scheelite LuVO4, Ge_{V}, 1 in 4
functional: r2SCAN+D3(BJ)-ATM
total magnetization of the cell: 1 μB
highest spin magnetic moment among all atomic sites: 0.127 μB

Ba2PdAu6Si (#166)
functional: DFT-PBEsol
elastic stiffness coefficient c33: 105.2 GPa
elastic stiffness coefficient c44: 24.08 GPa
Poisson's ratio from the Hill-averaged bulk and shear moduli: 0.383
longitudinal sound velocity vl (polycrystalline): 3.162 km s⁻¹
polycrystalline transverse sound velocity: 1.376 km s⁻¹
Debye temperature from elastic constants: 161.7 K